Calculated properties

[r2SCAN] wurtzite Al0.67Sc0.33N with Ga on 8.33% of the cation sites, (0001) film at +3% biaxial strain, one quasi-random Al28Sc16Ga4N48 cell, uniform polarization reversal through the layered hexagonal structure (remark: not checked against measurements): activation barrier for ferroelectric switching = 93.4 meV per formula unit, total energy change on polarization reversal with the dopant configuration frozen = 2.8 meV per formula unit